Relaxed structures from a DFT study of a Ga vacancy near the interface of SiO2 on the polar faces of GaN

They can include metastable forms and reference structures, such as a clean host or a free molecule. Learned potentials proposed many of the starting structures, and made any amorphous part.

A periodic cell (Ga157H12N150O146Si66, charge +1), relaxed in HSE06:
531
Lattice="11.0371 11.4701 0 -11.9201 11.4701 0 0.483 -0.349 25.1699" pbc="T T T"
N 2.263 8.852 0.326
N -9.176 8.852 0.438
N -3.013 7.21 0.507
Ga 4.102 9.39 0.522
N -3.471 18.699 0.484
N -6.883 11.111 0.608
N 4.605 11.206 0.612
N -2.098 4.189 0.697
N 3.212 5.721 0.717
N 0.122 6.494 0.706
N -6.065 8.011 0.692
N -2.551 15.67 0.707
N 5.806 16.353 0.746
N 2.779 17.213 0.723
N -0.33 17.959 0.723
N 0.999 3.461 0.84
N 5.393 7.914 0.754
N -0.763 9.574 0.833
N -3.756 10.354 0.85
N 7.698 10.369 0.818
N -10.031 11.93 0.847
N 1.451 11.932 0.842
N -5.694 16.352 0.758
N -1.219 21.037 0.838
N -1.171 1.182 0.908
N -1.611 12.672 0.913
N -4.722 13.392 0.898
N 6.757 13.404 0.91
N 0.561 14.948 0.861
N -7.813 14.182 0.96
N 3.66 14.206 0.976
Ga 1.89 7.06 1.222
Ga -7.408 9.347 1.22
Ga -0.353 4.742 1.344
Ga -3.465 5.438 1.261
Ga -1.226 7.742 1.251
Ga -4.281 8.549 1.325
Ga -10.455 10.089 1.321
Ga 1.035 10.096 1.292
Ga -3.926 16.926 1.251
Ga 1.431 18.542 1.269
Ga -1.674 19.212 1.277
Ga -2.491 2.439 1.437
Ga 2.751 3.971 1.427
Ga 7.193 8.55 1.373
Ga -5.165 11.583 1.388
Ga 6.333 11.597 1.415
Ga -8.203 12.344 1.355
Ga 3.263 12.381 1.369
Ga -2.95 13.918 1.441
Ga 2.311 15.486 1.441
Ga -0.809 16.224 1.371
Ga 4.554 17.678 1.374
Ga 0.559 1.695 1.5
Ga 4.958 6.132 1.524
Ga -2.03 10.903 1.491
Ga 9.44 10.885 1.508
Ga 0.115 13.184 1.5
Ga -6.044 14.642 1.52
Ga 5.436 14.667 1.533
N 1.965 7.052 3.218
N -1.204 7.78 3.243
N 7.283 8.597 3.24
N -7.386 9.317 3.219
N -3.912 16.991 3.242
N 1.454 18.521 3.25
N -0.32 4.729 3.303
N -3.413 5.505 3.251
N -6.492 6.26 3.313
N -4.281 8.539 3.277
N 1.051 10.076 3.265
N -5.169 11.593 3.345
N -8.244 12.353 3.329
N 3.235 12.37 3.348
N -0.794 16.2 3.325
N -1.67 19.238 3.254
N 0.577 21.542 3.28
N 0.59 1.687 3.417
N -2.508 2.457 3.387
N 2.769 3.973 3.355
N -2.06 10.859 3.413
N 9.423 10.87 3.424
N 6.332 11.619 3.362
N 0.147 13.148 3.42
N -2.974 13.921 3.389
N -6.061 14.653 3.429
N 5.426 14.67 3.446
N 2.311 15.463 3.373
N 4.335 9.258 3.49
N 4.984 8.355 3.674
Ga 3.339 5.749 3.891
Ga 0.126 6.501 3.899
Ga -2.966 7.266 3.937
Ga -6.063 8.055 3.923
Ga -9.134 8.821 3.931
Ga -0.766 9.553 3.948
Ga -0.33 18.002 3.912
Ga -3.463 18.769 3.942
Ga -1.189 21.01 3.946
Ga -1.178 1.176 4.033
Ga 1.007 3.477 3.997
Ga -2.093 4.257 3.962
Ga -5.159 5.014 3.984
Ga -3.848 10.32 3.971
Ga 7.646 10.288 3.995
Ga -6.936 11.077 3.961
Ga -10.012 11.844 3.966
Ga 1.466 11.864 3.995
Ga -1.637 12.658 4.027
Ga -4.73 13.372 4.011
Ga 6.788 13.418 4.026
Ga -7.841 14.136 3.997
Ga 3.632 14.205 4.02
Ga 0.541 14.958 4.003
Ga -2.574 15.734 3.963
Ga -5.646 16.471 3.951
Ga 2.77 17.26 3.953
Ga 2.107 8.736 4.061
Ga 4.631 11.36 4.113
N 3.259 5.771 5.841
N 1.005 3.472 5.922
N -2.098 4.257 5.909
N -5.169 5.009 5.927
N 0.149 6.532 5.862
N -2.961 7.283 5.895
N -6.048 8.053 5.892
N -9.126 8.832 5.89
N 2.345 8.842 5.925
N -0.722 9.566 5.893
N -3.84 10.327 5.921
N 7.641 10.338 5.943
N -6.931 11.09 5.92
N -10.024 11.854 5.915
N 1.453 11.858 5.933
N -4.748 13.391 5.94
N -7.842 14.162 5.94
N 0.551 14.939 5.929
N -2.561 15.726 5.908
N -5.635 16.488 5.889
N 2.788 17.24 5.895
N -0.314 17.997 5.88
N -3.417 18.758 5.903
N -1.172 21.032 5.899
N -1.186 1.174 5.974
N 4.547 11.122 5.982
N -1.635 12.641 5.967
N 6.738 13.397 5.954
N 3.633 14.174 5.96
N 5.42 8.066 6.061
Ga -2.526 2.463 6.546
Ga 2.766 4.004 6.537
Ga -0.321 4.735 6.531
Ga 1.934 7.014 6.516
Ga -1.198 7.795 6.536
Ga -2.068 10.828 6.547
Ga -2.987 13.934 6.536
Ga -6.066 14.699 6.543
Ga -0.783 16.213 6.531
Ga 1.461 18.515 6.506
Ga -1.659 19.266 6.536
Ga 0.602 1.678 6.567
Ga -3.419 5.516 6.593
Ga -6.494 6.278 6.574
Ga 4.999 6.315 6.58
Ga 7.163 8.548 6.572
Ga -4.287 8.55 6.568
Ga -7.366 9.312 6.571
Ga 4.147 9.302 6.619
Ga 1.003 10.103 6.617
Ga 9.42 10.823 6.553
Ga -5.166 11.603 6.565
Ga 6.351 11.609 6.614
Ga -8.268 12.363 6.553
Ga 3.192 12.391 6.605
Ga 0.144 13.157 6.577
Ga 5.421 14.699 6.569
Ga 2.3 15.481 6.565
Ga -3.88 17 6.579
Ga 0.572 21.553 6.572
N 1.938 7.044 8.431
N 1.487 18.518 8.431
N 0.612 1.674 8.519
N 2.722 4.018 8.478
N -0.333 4.721 8.467
N -1.209 7.801 8.484
N -4.277 8.557 8.528
N -7.349 9.316 8.542
N -2.042 10.811 8.49
N 9.441 10.818 8.5
N -5.154 11.609 8.516
N -8.275 12.374 8.499
N 3.197 12.384 8.534
N 0.165 13.14 8.525
N -2.998 13.926 8.459
N 8.483 13.931 8.467
N -6.073 14.703 8.487
N 5.403 14.704 8.508
N 2.273 15.486 8.5
N -0.783 16.187 8.471
N -3.894 16.983 8.544
N 4.549 17.744 8.532
N -1.655 19.27 8.49
N 0.577 21.565 8.546
N -3.443 5.512 8.552
N 4.986 6.258 8.557
N 7.215 8.569 8.561
N 4.111 9.34 8.591
N 1.012 10.097 8.569
N 6.327 11.617 8.551
Ga 0.165 6.522 9.002
Ga -1.654 12.647 9.013
Ga 9.833 12.647 9.016
Ga -0.285 17.994 8.999
Ga -2.101 4.226 9.13
Ga -6.932 11.134 9.117
Ga -4.757 13.421 9.12
Ga 6.728 13.429 9.145
Ga -7.867 14.203 9.051
Ga 3.608 14.214 9.077
Ga -2.554 15.698 9.122
Ga 1.892 20.269 9.137
Ga 0.984 3.464 9.179
Ga 3.224 5.768 9.19
Ga -2.963 7.286 9.195
Ga -6.016 8.028 9.202
Ga 5.468 8.027 9.187
Ga 2.331 8.796 9.16
Ga -0.736 9.544 9.217
Ga -3.805 10.343 9.161
Ga 7.685 10.34 9.185
Ga 4.547 11.146 9.154
Ga -10.01 11.867 9.223
Ga 0.528 14.935 9.191
Ga -5.656 16.455 9.245
Ga 5.825 16.462 9.243
Ga 2.772 17.25 9.178
Ga -3.408 18.758 9.2
Ga -1.17 21.015 9.206
Ga 1.462 11.874 9.253
N 0.223 6.526 10.864
N -1.687 12.656 10.886
N 9.795 12.66 10.89
N -7.931 14.233 10.934
N -0.22 17.992 10.864
N 3.545 14.237 10.955
N -2.12 4.211 11.064
N 3.223 5.766 11.11
N 2.37 8.8 11.101
N -3.736 10.371 11.105
N 7.747 10.378 11.128
N -6.944 11.153 11.096
N 4.535 11.158 11.126
N -4.796 13.428 11.066
N 6.685 13.436 11.087
N -2.567 15.679 11.059
N 2.785 17.24 11.098
N 1.934 20.275 11.083
N 0.899 3.434 11.197
N -2.968 7.273 11.169
N -5.994 8.055 11.217
N 5.486 8.052 11.223
N -0.69 9.488 11.248
N 0.452 14.901 11.207
N -3.408 18.741 11.18
N -1.126 20.959 11.244
N -9.988 11.88 11.276
N 1.488 11.881 11.294
N -5.702 16.425 11.256
N 5.776 16.432 11.252
Ga -7.35 9.345 11.463
Ga 4.132 9.34 11.463
Ga -0.373 4.847 11.599
Ga -0.821 16.316 11.602
Ga 0.439 1.578 11.693
Ga -1.131 7.596 11.67
Ga -1.942 10.912 11.672
Ga 9.545 10.913 11.678
Ga -5.121 11.633 11.686
Ga 6.362 11.637 11.709
Ga -8.17 12.522 11.722
Ga -0.012 13.047 11.706
Ga -3.001 13.889 11.651
Ga 8.486 13.89 11.664
Ga -6.2 14.591 11.717
Ga 5.278 14.597 11.727
Ga -1.571 19.069 11.665
Ga 2.717 3.997 11.786
Ga -3.457 5.453 11.767
Ga 1.893 7 11.791
Ga 3.308 12.526 11.75
Ga 2.269 15.476 11.789
Ga -3.9 16.923 11.771
Ga 1.45 18.475 11.776
Ga -4.208 8.624 11.875
Ga 7.27 8.623 11.882
Ga 1.094 10.035 11.926
Ga 0.656 21.507 11.914
Ga 4.916 6.272 11.958
Ga 4.47 17.744 11.956
O -0.856 6.048 13.05
O -1.292 17.508 13.055
O -0.957 11.813 13.171
O 10.526 11.808 13.174
O -7.039 13.527 13.195
O 4.429 13.521 13.205
H 2.717 3.912 13.314
H 1.658 6.931 13.301
H 2.274 15.407 13.317
H 1.229 18.416 13.289
O -5.275 11.312 13.425
O -2.973 13.469 13.413
O 8.514 13.467 13.424
O 6.213 11.334 13.45
O -3.29 5.3 13.555
O -3.733 16.775 13.559
O -4.074 8.951 13.664
O 7.395 8.957 13.673
O -9.997 9.77 13.657
O 1.469 9.761 13.668
O 4.785 6.379 13.784
O 4.339 17.861 13.779
Si -1.874 5.577 14.242
Si -2.096 12.407 14.239
Si 9.393 12.403 14.245
Si -2.315 17.047 14.245
Si -4.404 10.367 14.383
Si 7.079 10.373 14.396
O -2.977 11.127 14.719
O 8.51 11.126 14.733
Si -6.965 13.89 14.802
Si 4.503 13.89 14.81
O 3.146 8.059 14.927
Si -9.097 9.491 14.946
Si 2.38 9.479 14.949
O -5.864 15.097 14.886
O 5.604 15.097 14.88
O 2.696 19.535 14.929
O -1.327 4.253 14.961
O -7.923 10.621 14.961
O 3.549 10.616 14.963
O -1.785 15.72 14.972
Si 3.927 6.659 15.121
Si 3.475 18.135 15.115
O 2.818 5.47 15.319
O -1.868 6.82 15.277
O -8.416 14.372 15.32
O 3.053 14.376 15.326
O 2.366 16.944 15.301
O -2.301 18.29 15.28
O -0.89 1.681 15.46
O -1.344 13.15 15.458
O 0.98 3.497 15.692
O -5.365 10.247 15.694
O 6.112 10.251 15.705
O -6.5 12.66 15.726
O 4.965 12.662 15.737
O 0.529 14.964 15.679
Si -0.586 3.203 15.934
Si 2.493 4.009 15.927
Si -1.036 14.67 15.935
Si 2.037 15.488 15.917
O -4.12 5.827 16.03
Si -6.734 11.072 15.969
Si 4.739 11.071 15.968
O -4.548 17.293 16.042
Si -5.144 15.768 16.175
Si 6.326 15.772 16.166
O 1.519 9.56 16.3
O 1.082 21.057 16.298
Si -2.973 6.928 16.438
Si -3.402 18.398 16.445
O -6.706 6.76 16.53
O 4.785 6.763 16.535
O -3.309 8.502 16.666
O 8.185 8.503 16.67
O -4.021 14.75 16.718
O 7.455 14.757 16.702
O -1.002 9.848 16.839
O -1.429 21.331 16.851
O -6.295 15.898 17.312
O 5.177 15.897 17.305
O -1.138 3.34 17.468
O 2.638 4.092 17.511
Si -2.475 9.633 17.486
Si 0.466 9.567 17.491
Si 9.018 9.638 17.487
O -7.224 10.794 17.483
O 4.243 10.791 17.482
O -1.574 14.803 17.474
O 2.172 15.587 17.5
Si 0.043 21.061 17.502
O -3.379 10.958 17.686
O 8.102 10.956 17.682
Si 4.819 17.389 17.848
Si 5.27 5.92 17.854
O -2.377 6.449 17.863
O -2.808 17.923 17.872
Si -2.666 3.192 18.042
Si -3.101 14.657 18.055
O 0.499 8.136 18.273
O 0.09 19.635 18.29
O -10.59 10.791 18.531
O 0.872 10.767 18.519
O -4.889 6.413 18.683
O 6.599 6.412 18.695
O -3.347 13.274 18.833
O 8.119 13.278 18.816
Si 2.75 4.846 18.912
O 4.059 5.808 18.915
Si 2.294 16.33 18.906
O 3.613 17.275 18.913
O -2.104 9.187 19.005
O 9.385 9.199 19.01
Si -7.039 11.277 19.015
Si 4.437 11.274 19.009
Si -3.914 11.774 18.995
Si 7.563 11.776 18.985
O -3.132 4.345 19.091
Si -3.358 5.951 19.054
O -3.56 15.817 19.101
Si -3.787 17.423 19.063
O 1.452 5.773 19.189
O -5.501 11.733 19.159
O 5.975 11.723 19.157
O 1.008 17.264 19.199
O -7.931 12.609 19.267
O 3.543 12.603 19.276
Si 0.968 7.269 19.559
Si 0.55 18.767 19.579
O 2.446 15.109 19.933
O 2.911 3.641 19.956
O -7.454 10.034 19.998
O 4.025 10.023 19.99
Si 0.731 11.314 20.039
Si -10.726 11.322 20.06
O 2.244 8.028 20.197
O 1.828 19.502 20.234
O 1.654 1.387 20.286
O -3.333 11.064 20.339
O 8.15 11.08 20.333
O 1.188 12.852 20.254
Si -8.787 13.552 20.276
Si 2.663 13.553 20.255
O -2.894 6.606 20.448
Si -2.055 10.088 20.354
Si 9.435 10.11 20.352
O -0.793 11.085 20.493
O 10.697 11.1 20.497
O -3.32 18.083 20.457
O -0.262 7.109 20.625
O -0.691 18.617 20.634
Si -8.607 9.361 20.931
Si 2.847 9.352 20.888
O -9.798 10.446 21.044
O 1.675 10.45 21.022
Si -1.72 7.345 21.278
Si -2.15 18.843 21.276
O -2.001 8.93 21.466
O -2.456 20.424 21.468
O 3.482 13.655 21.647
O -7.944 13.64 21.651
O -6.579 11.479 22.342
O 4.887 11.511 22.303
O 3.2 8.894 22.426
O -8.235 8.914 22.459
O -1.829 6.739 22.808
Si -7.087 12.922 22.794
Si 4.357 12.955 22.777
O -2.249 18.263 22.817
O -5.739 8.945 23.418
O 4.903 4.396 23.525
O -0.426 4.576 23.54
O 1.032 7.652 23.459
O 4.472 15.918 23.522
O -0.881 16.083 23.546
O 0.691 19.111 23.518
O -1.69 2.205 23.632
O -3.122 4.373 23.628
O 2.323 5.066 23.564
O 6.999 6.57 23.583
O -5.86 13.666 23.561
O -2.145 13.712 23.626
O 5.583 13.681 23.558
O 1.887 16.504 23.578
O 1.124 1.175 23.741
O -4.493 6.554 23.665
Si 2.187 8.714 23.691
Ga 5.671 10.838 23.745
O 7.407 11.224 23.715
O -3.576 15.879 23.657
O 4.33 6.84 23.76
O -3.148 8.635 23.83
O 8.201 8.649 23.788
O 1.6 10.225 23.829
O 9.936 10.61 23.845
Ga -5.872 10.684 23.782
O -4.129 11.214 23.816
O 0.668 12.687 23.76
O 3.849 18.364 23.803
Si 1.855 20.165 23.775
Ga 0.741 5.894 23.904
Si -2.944 7.053 23.934
O 5.474 9.003 23.866
O -9.822 10.194 23.873
O -1.564 10.655 23.852
O -8.222 12.504 23.943
O 3.249 12.493 23.934
Ga 0.324 17.367 23.934
Si -3.375 18.548 23.928
Si -1.691 3.747 24.043
Ga -5.323 15.418 23.966
Ga 6.158 15.459 23.963
Ga -0.613 0.866 24.106
Si 3.783 5.339 24.09
Si 5.769 7.443 24.142
Si -5.734 7.546 24.092
Ga -1.078 12.373 24.106
Si -2.137 15.249 24.055
Si 3.337 16.846 24.098
Si 8.461 10.159 24.239
Si 1.855 11.762 24.25
Si -3.031 10.165 24.252
Si -9.6 11.74 24.259
H 1.49 3.044 24.99
H -0.354 9.352 24.99
H -4.264 13.001 25.044
H 1.052 14.549 25.01
H -0.789 20.809 24.994
H 7.222 13.032 25.057
H -7.26 13.841 25.116
H 4.22 13.87 25.131
